First-principles data

Ba3Ag3Zn in No. 12 by r²SCAN → energy of formation -0.3 eV/atom